Calculated properties

At the DFT (r2SCAN) level, a (210)-oriented Co<sub>2</sub>P surface in No. 225 (spin-restricted) shows a surface energy of 2.52 J/m².
According to DFT (r2SCAN), a (0001)-oriented SrNi<sub>2</sub>Ge surface in No. 166 (spin-restricted) has a work function of 2.42 eV.
At the HSEsol level, Be<sub>5</sub>Sb<sub>2</sub>SiTe<sub>4</sub> in No. 115 shows a net magnetic moment of 0.00 μB per atom.
According to Boltzmann equation in r2SCAN, IrPTe in Pbca (temperature: 300) has a mean lattice thermal conductivity in r2SCAN at 300 K of 24.7 W/(m K), a lattice thermal conductivity in its worst direction at 300 K by the Boltzmann equation in r2SCAN of 16.76 W/(m K), a ratio of the best direction's lattice thermal conductivity to the worst's at 300 K by the Boltzmann equation in r2SCAN of 1.78, a mean width of the phonons, as a share of their frequency, at 300 K by the Boltzmann equation in r2SCAN of 0.20 % and a share of the lattice thermal conductivity that is tunnelling between modes at 300 K by the Boltzmann equation in r2SCAN of 0.41 %.
According to r2SCAN+U with independent particles and r2SCAN+U's gap, at long wavelengths, SrLaMoTcO<sub>6</sub> in No. 7 has a long-wave birefringence by independent particles of 0.022 and a long-wave refractive index by independent particles of 2.51.
At the DFT (PBEsol) level, LuNiZnGe<sub>2</sub> in No. 119 shows a formation energy of -0.52 eV per atom.
According to G0W0@r2SCAN, MoO<sub>3</sub> in No. 189 (gap: G0W0) has a theoretical least direct gap by G0W0, before the exciton of 3.86 eV.
According to hybrid DFT (HSE06), In<sub>2</sub>Te<sub>3</sub> in No. 8 (carriers: both) has a least vertical distance from the holes' band to the next, near its edge, in HSE06 of 0.03 eV.
At the DFT (r2SCAN) level, the (11-20) surface of Li4ZnGa2 in R3m shows a surface energy of 0.85 J/m².
According to r2SCAN, from the optical spectrum, Mg<sub>4</sub>ZnTi<sub>15</sub>N<sub>20</sub> in No. 83 has a plasma energy of the free electrons of 5.24 eV.
At the DFT (r2SCAN) level, V<sub>7</sub>MnFe<sub>16</sub>Ga<sub>4</sub>Al<sub>4</sub> in No. 139 shows a shear modulus of 156 GPa and a Young's modulus of 385 GPa.
At the r2SCAN+rVV10 level, LiGa<sub>2</sub>SnSb in No. 160 shows a density of 5.33 g/cm³, an energy above competing phases of 16 meV/atom, a cohesive energy of 3.04 eV/atom and a states at Fermi level of 0.03 per eV per atom.
At the DFT (PBEsol) level, CaAl2SiS6 in Cmce shows a net magnetic moment of 0.00 μB per atom.
According to r2SCAN+rVV10, Cs<sub>4</sub>CuTa<sub>3</sub>F<sub>22</sub> in No. 2 has a shear modulus of 6 GPa and a Young's modulus of 16 GPa.
At the DFT (r2SCAN) level, Gd3AsO3 in C2/m shows a formation energy of -3.10 eV per atom.
At the r2SCAN+U level, CuPtF<sub>4</sub> in No. 2 shows a bulk modulus of 55 GPa.
At the DFT (r2SCAN) level, Fe3Rh in Pm-3n shows a density of 8.83 g/cm³, an energy above competing phases of 87 meV/atom, a cohesive energy of 4.93 eV/atom and a states at Fermi level of 0.49 per eV per atom.
At the DFT (r2SCAN) level, Li<sub>4</sub>Ti<sub>4</sub>Ni<sub>5</sub>Ge<sub>5</sub> in No. 82 shows a density of 6.08 g/cm³, an energy above competing phases of 6 meV/atom and a cohesive energy of 4.36 eV/atom.
At the r2SCAN+rVV10 level, SrSn4Te5 in I4 (temperature: 300) shows a lattice thermal conductivity in its best direction at 300 K by the Boltzmann equation in r2SCAN of 1.18 W/(m K), a mean lattice thermal conductivity with one isotope of each element at 300 K by the Boltzmann equation in r2SCAN of 1.00 W/(m K), a share of the heat-carrying phonons' scattering that is by four-phonon collisions at 300 K by the Boltzmann equation in r2SCAN of 26.0 %, a free path beyond which half of the heat is carried at 300 K by the Boltzmann equation in r2SCAN of 2.9 nm, a lattice thermal conductivity along a at 300 K by the Boltzmann equation in r2SCAN of 0.90 W/(m K) and a lattice thermal conductivity along b at 300 K by the Boltzmann equation in r2SCAN of 0.90 W/(m K).
At the r2SCANh level, Ti<sub>10</sub>SiO<sub>22</sub> in No. 5 shows a static dielectric constant of 35.7.
According to an optimally tuned hybrid (PBE-based, with a spin-orbit correction), double perovskite Ba2ScTaO6 in Fm-3m has a theoretical excess of the least direct gap over the band gap, by the optimally tuned hybrid of 0.00 eV.
At the isotropic Eliashberg theory in PBEsol level, Zr<sub>6</sub>N<sub>5</sub> in No. 123 shows a superconducting temperature by isotropic Eliashberg theory of 11.1 K.
According to r2SCAN+rVV10, a (11-20)-oriented NaVO<sub>3</sub> surface in No. 148 (remark: perhaps lowered by a distortion) has a surface energy of 0.55 J/m².
According to r2SCAN+rVV10, HfSnGeS4 in Pnma has a formation energy of -0.99 eV per atom.